We ran GFN1-xTB (tight binding) on SnSi2Ge3 (Cc) (-1.5% biaxial strain in the (001) plane) and found that its energy difference ΔE with respect to the unstrained lattice is 5.018 meV per atom and its avg. in-plane stress (+ = tension) is -2.225 GPa.